Crystal  Symmetry  Case  Method  Remark  Result
SiI2OC(CH3)(CHC(CH3)(O)) adsorbed on Sc/Si-terminated ScSi(010) (axes c < a < b)  -  -  r²SCAN+rVV10//rev-vdW-DF2  the same calculation in rev-vdW-DF2 missed its lab check  ΔEf (references: CH4(g), H2O(g), SiH4(g), HI(g), H2(g)) -0.38 eV
Al(N(CH3)2)2Cp adsorbed on Al-terminated γ-TiAl(110)  -  -  r²SCAN+rVV10//rev-vdW-DF2  the same calculation in rev-vdW-DF2 missed its lab check; the slab's lower magnetic state isn't used  ΔEf (reference: Al(N(CH3)2)2Cp gas) -2.78 eV; formation energy referenced to solid Al and gas-phase CH4, NH3 and H2 7.67 eV
OH adsorbed on the O-precovered Al-terminated θ-CuAl2(001) surface (13.7 O atoms/nm²)  -  1.46 nm² cell  rev-vdW-DF2  this method missed its lab check on clean surfaces; the surface itself rearranges; the layer rearranges into a lower form than its reference; the layer has a lower arrangement that the search missed; may include a further rebuilding of the surface  formation energy w.r.t. H2O(g) + H2(g) -2.23 eV; E_ads − E_ads(clean surface), positive if weaker -0.74 eV
F on O's site in amorphous Ga2O3  -  at an O site originally bonded to Ga at 1.86 Å, Ga at 1.89 Å, Ga at 1.96 Å, Fermi level at the conduction band minimum, against ½F2 and ½O2  HISS  a learned potential made the glass; not checked against measurements; one site in one model; includes a lasting rearrangement of the glass  defect formation energy E^f[X^q] for q = -1 0.32 eV
one extra H2O molecule (intact or dissociated into two OH groups) in low-density a-InGaZnO4 (5.24 g/cm³)  -  at a site beside a void where it rests at charge 0 as two hydroxyls, with O bonded to Zn at 2.04 Å, In at 2.15 Å, In at 2.61 Å, and O bonded to Zn at 1.90 Å, Zn at 2.00 Å, Fermi level at the conduction band minimum, against water vapour  r²SCAN  a learned potential made the glass; not checked against measurements, and a related check on crystals missed; without dispersion; one site in one model  defect formation energy E^f[X^q] for q = 0 -1.44 eV
CuO(cod) adsorbed on Cu(111)  -  cod: 1,5-cyclooctadiene  optB88-vdW//rev-vdW-DF2  the same calculation in rev-vdW-DF2 missed its lab check  formation energy referenced to solid Cu and gas-phase CH4, H2O and H2 7.72 eV
Si-terminated HfSi(210) (lattice constants b < c < a) with adsorbed CHNH  -  -  optB88-vdW//rev-vdW-DF2  the same calculation in rev-vdW-DF2 missed its lab check  energy of formation from CH4(g), NH3(g) and H2(g) 0.92 eV
TiC  Fm-3m  neutral C vacancy, rich limits set by the pure elements or spontaneous vacancies, ignoring other compounds  RPBE on r²SCAN geometries  not checked against measurements  defect formation energy (Ti-rich) 0.00 eV; defect formation energy (C-rich) 0.50 eV